Calculated properties

r2SCAN+rVV10 gives orthorhombic BiCu (Pmma, no. 51) a bulk modulus B of 48 GPa. DFT-r2SCAN predicts that ZrCo7Pd24 (Pm-3m) has a bulk modulus B of 177 GPa. DFT-r2SCAN gives CsCl-type GaIr (Pm-3m, no. 221) a bulk modulus B of 246 GPa. DFT-r2SCAN predicts that Na3VSe4 (I-43m) has a bulk modulus B of 24 GPa.